Computed values

hydroxylated (001) face of monoclinic-phase ZrO$_{2}$ bearing 7.5 bridging OH groups per square nanometer, surface O atom (bonded to 2 Zr, and to Al of the adsorbate; 0.6 Å below the adsorbate-free surface's top heavy atom) beside the adsorbed product of the step O-H* + AlMe2Cl → O-AlMeCl* + CH4, 0.93 nm⁻² coverage
functional: r2SCAN+rVV10
remark: the product may have lower forms
smallest bonded O–Zr distance: 2.10 Å
d$_{max}$(O–Zr): 2.20 Å
O(surface)-Al(adsorbate) bond distance: 1.82 Å

α-Al$_{2}$O$_{3}$ in R$\bar{3}$c, nearest-neighbor N$_\text{O}$–Cu$_\text{i}$ pair, charge +2, spin 1, about C1 symmetry, nucleus: O with 1 Cu at 1.93 Å and 4 Al at 1.93 to 2.09 Å, 1.93 Å from the atom with the most spin, mean of 2 alike
functional: DFT-HSE06
isotropic hyperfine parameter a for ¹⁷O: -23.1 MHz
axial component of the ¹⁷O hyperfine tensor, (A∥ − A$_{iso}$)/2: -12.5 MHz
site spin magnetisation (Voronoi-cell integration): 0.136 electrons
s-orbital spin population in the atom's PAW sphere: 0.006 electrons
p-orbital spin population in the atom's PAW sphere: 0.119 electrons

atomic O adsorbed on Ir(211) precovered with 1.6 hfac per nm², 1.82 nm² cell, hfac: hexafluoroacetylacetonate
functional: RPBE//rev-vdW-DF2
remark: the same calculation in rev-vdW-DF2 missed its lab check on clean surfaces; the clean surface's cell may differ in width
change in adsorption energy relative to the clean surface (positive = weaker binding): 0.13 eV

transfer of one nitrogen atom from adsorbed MoNBr$_{3}$ to the Mo/N-terminated β-Mo$_{2}$N(001) surface to leave adsorbed MoBr$_{3}$
functional: r2SCAN+rVV10//rev-vdW-DF2
remark: the same calculation in rev-vdW-DF2 missed its lab check; the barrier may be far too high, as the path may not begin at the reactant's lowest pose; a reactant or product has no intact minimum; further bonds break past the saddle
activation barrier relative to the adsorbed reactant: 1.30 eV

H diffusion along the Σ3 (110) twist grain boundary in bcc Mo
functional: DFT-r2SCAN
remark: this method missed its lab check
segregation energy from the Mo lattice interior, most stable bulk site as reference (negative = stable segregation): -0.56 eV

surface obtained by adding 3.6 Cl atoms per nm² to bare Al(111), recoil ejection of Cl from the surface, momentum imparted along the outward normal to the topmost atom, Cl, held to the surface by 1 Cl-Al bond, 0.83 nm² surface cell at 0 K
functional: r2SCAN+rVV10 on r2SCAN geometries
remark: the same calculation in r2SCAN missed its lab check on differences between elements' cohesive energies
unrelaxed binding energy of Cl (cost of removal as a neutral atom, all atoms fixed): 4.65 eV

diamond cubic Si, nearest-neighbor Se$_\text{Si}$–Zn$_\text{Si}$ pair, lowest-energy configuration for each charge state
functional: DFT-HSE06
remark: a charge isn't stable at this strain
charge transition level ε(+1/0) relative to the VBM at +2% biaxial strain in the (001) plane, most favorable defect orientation: -0.045 eV

α-cristobalite SiO$_{2}$(101) slab terminated with F at an areal density of 4.9 nm⁻², etch step (*O)3SiF + H(g) → (*O)2SiF• + *OH (H• breaking the Si-O back bond, from the O side), cell area 1.63 nm²
functional: r2SCAN+rVV10
remark: charges from the smooth valence density
net Bader charge on the O atom involved in the reaction at the transition state: -1.41 e
net Bader charge on the Si atom involved in the reaction at the transition state: 2.95 e
net Bader charge on the H atom involved in the reaction at the transition state: 0.13 e

Si$_{4}$O$_{5}$N$_{2}$ with an amorphous structure, reaction Si-O + H2 → Si-H + H-O of one molecule with one Si-O bond, scission of a representative 1.62 Å bond, with 3 O and 1 N around the attacked silicon and 2 Si subtending 124° at the leaving oxygen
functional: transition-state theory on r2SCAN+rVV10
remark: not checked against measurements; a learned potential made the glass; may be several orders of magnitude too high; the attacked bond doesn't fully break; no tunnelling or back reaction
log10 of the first-order rate constant in s⁻¹ at 25 °C for a molecule adjacent to the bond: -34.2
decadic logarithm of the rate in s⁻¹, normalised per bond, with the dissolved molecules in equilibrium with 1 bar of gas at 25 °C: -38.0

monoclinic As2Se3 in P21/c, interstitial O
functional: DFT-HSE06
remark: a lower state may be missing; the guest may have taken a host atom's site; this method missed its lab check
(+2/0) level relative to the valence band maximum: 0.36 eV
(+2/0) level's depth below the conduction band minimum: 1.68 eV

wurtzite GaN in P6$_{3}$mc, nearest-neighbor Ca$_\text{Ga}$–H$_\text{i}$ pair, lowest-energy configuration for each charge state
functional: DFT-HSE06
remark: not checked against measurements
CTL (+1/0) referenced to the valence band edge, cell volume changed hydrostatically by -1.5%: 0.042 eV
CTL (+1/0) referenced to the valence band edge, cell volume changed hydrostatically by +1.5%: 0.073 eV
(+1/0) charge transition level above the VBM at -1% strain under uniaxial stress along [100], most favorable defect orientation: 0.009 eV
(+1/0) charge transition level above the VBM at +1% strain under uniaxial stress along [100], most favorable defect orientation: 0.033 eV

monoclinic Ga$_{2}$O$_{3}$, nearest-neighbor C$_\text{O}$–Fe$_\text{Ga}$ pair, charge +3, spin 2, on the Ga site with 6 O at a mean 2.00 Å and the O site with 3 Ga at a mean 1.87 Å, about Cs symmetry
functional: DD-PBE0 on HSE06 geometries
net spin magnetization summed over all C sites: 0.00 electrons
net spin magnetization summed over all Fe sites: 3.68 electrons
net spin magnetization summed over all Ga sites: 0.03 electrons
net spin magnetization summed over all O sites: 0.29 electrons

aqueous cleavage of the B-O bond of B(OH)F-OSi(OH)3 (a cluster model of borosilicate glass) by HO2⁻ (keeping its O-O bond), microsolvated by 3 extra waters, 1 mol/L etchant, associative route
functional: ωB97M-V/C-PCM//B3LYP-D4
remark: this method missed its lab check; the change with temperature is unreliable
log10 of the Eyring rate constant per bond (s⁻¹) at 80 °C and 1 M etchant: 0.4

orthorhombic YF$_{3}$ in Pnma, Br$_\text{F}$ defect, occupying the 4c position, with site-to-neighbor distances to 3 Y and 8 F averaging 2.63 Å
functional: DD-RSH-CAM
remark: the carriers may be the host's own; a charge may not be stable; the host's gap may be too wide
(-3/-4) level relative to the valence band maximum: 12.36 eV
(-3/-4) level's depth below the conduction band minimum: 1.16 eV

amorphous 2:1:2 indium-gallium-zinc oxide, O atom (of a hydroxyl; neighbours Zn at 2.02 Å (which has 5 O), In at 2.33 Å (5 O), In at 2.33 Å (5 O); H at 0.991 Å; 0.99 Å from the defect) at interstitial H (charge -1; as a hydroxyl; nearest metals Zn at 2.5 Å, In at 2.7 Å, In at 2.8 Å, In at 3.0 Å and Zn at 3.1 Å)
functional: HSE06 ΔSCF on r2SCAN geometries
remark: a learned potential made the glass; metals trap two of the electrons, and in HSE06 such forms are almost never as stable as charge +1; includes a lasting rearrangement of the glass; without the cell's charged background, about 0.2 eV higher per unit of positive charge
O 1s core-level binding energy shift relative to the O average in the defect-free film: 0.58 eV

aqueous conversion of [Zr(C6H5O7)(OH)2(H2O)2]⁻ (capped octahedral, singlet, ligand bound by 1 alcohol O and 2 carboxyl O, protonated at carboxyl O) to [Zr(C6H6O7)(OH)3]⁻ (octahedral, singlet, ligand bound by 1 alcohol OH and 2 carboxyl O, protonated at carboxyl O and coordinated alcohol O), balanced by liquid water; ligand, in any protonation state: citrate
functional: PBE0-D3(BJ)/SMD//B3LYP-D4 with no outer waters
remark: not checked against measurements
standard ΔG at 25 °C: -6.6 kJ/mol

amorphous Ga-Zn mixed oxide with a molar Ga-to-Zn ratio of 2:1, O atom (bonded to 3 Ga; 3.85 Å from the defect) at interstitial H (charge +1; as a hydroxyl; nearest metals Ga at 2.3 Å, Ga at 2.5 Å, Ga at 2.5 Å, Ga at 2.7 Å and Zn at 2.8 Å)
functional: LAK on r2SCAN geometries
remark: such values missed their lab check; a learned potential made the glass; includes a lasting rearrangement of the glass
C_Q(¹⁷O): 5.34 MHz

NH-terminated TiN(111) (1 ML of NH on the sites of the next N layer), Br atom (no bond to the surface; accepting 3 H bonds from N) of reacted HBr (split into Br (with no bond to the surface) and H (on N)), 1.08 nm⁻² coverage
functional: PBEsol ΔSCF on r2SCAN+rVV10 geometries
remark: its lab check passed, but had no case like this; an idealized termination; other products may be lower
BE(Br 3d5/2) relative to the Fermi edge with single-line experimental calibration: 67.62 eV

amorphous 1:3:6 indium-gallium-zinc oxide, O atom (bonded to 1 Ga and 3 Zn; 3.37 Å from the defect) at interstitial H (charge -1; as a hydroxyl; nearest metals Zn at 2.4 Å, Ga at 2.4 Å, Zn at 2.5 Å, Zn at 2.6 Å and Ga at 2.6 Å)
functional: DFT-r2SCAN
remark: such values missed their lab check; a learned potential made the glass; metals trap two of the electrons, and in HSE06 such forms are almost never as stable as charge +1; includes a lasting rearrangement of the glass
C_Q(¹⁷O): 2.74 MHz
electric field gradient asymmetry parameter: 0.44

ordered Hf$_{0.5}$Zr$_{0.5}$O$_{2}$ in Pc, nearest-neighbor F$_\text{O}$–H$_\text{i}$ pair, O site, 1 Hf + 2 Zr neighbours at a mean 2.11 Å, net moment 1 μB at charge +1 and 0 μB at charge 0, metastable form at charge 0
functional: HISS
remark: one charge is never the lowest (negative U)
mass-weighted lattice relaxation ΔQ between the +1 and 0 charge states: 4.95 amu^½ Å
largest atomic displacement between the +1 and 0 charge states: 0.50 Å

interstitial O near a-SiO$_{2}$ on a-InGaZnO$_{4}$, model 2, in a-InGaZnO$_{4}$, 4.0 Å from interface 2, bonded to 2 In + 1 Zn for q = +2 and 2 In + 1 Zn for q = -2
functional: DFT-HSE06
remark: one site in one model; the defect moves or rebonds away from this site; this method missed its lab check
isotropic O-17 hyperfine coupling constant of the atom with the largest spin density, charge state +1: -54.9 MHz

monoclinic HfO2 in P21/c, S on O's site next to Y on Hf's site, charge 0, spin 1/2, on the O site with 3 Hf at a mean 2.08 Å, about C1 symmetry, nucleus: S with 2 O at 2.35 to 2.56 Å, 3 Hf at 2.44 to 2.76 Å and 1 Y at 2.90 Å, part of the defect and with the most spin
functional: PBEsol on HSE06 geometries
remark: this charge is never the stable one
³³S NQCC: -27.7 MHz
site spin magnetisation (Voronoi-cell integration): 0.504 electrons

isolated slab of 6 cation layers cleaved from bulk rutile GeO$_{2}$ (P42/mnm) along the (101) plane, 2×1 slab model with a 46 Å² cross section, 5 HF added to each of its two faces
functional: r2SCAN+rVV10
remark: not checked against measurements; some molecules are loosely bound and turn easily; sensitive to the arrangement of H
effective co-ordination number of cation layer 1, counting inwards from the face whose vacuum level is higher: 5.9
effective co-ordination number of cation layer 2, counting inwards from the face whose vacuum level is higher: 6.0
effective co-ordination number of cation layer 3, counting inwards from the face whose vacuum level is higher: 6.0
effective co-ordination number of cation layer 4, counting inwards from the face whose vacuum level is higher: 6.0
effective co-ordination number of cation layer 5, counting inwards from the face whose vacuum level is higher: 6.0
effective co-ordination number of cation layer 6, counting inwards from the face whose vacuum level is higher: 5.8

zircon-type HfSiO$_{4}$, nearest-neighbor P$_\text{Si}$–Y$_\text{Hf}$ pair, q = 0, C2v
functional: RPBE at r2SCAN's lattice
mean P–O distance (defect P to 4 O neighbours): 1.546 Å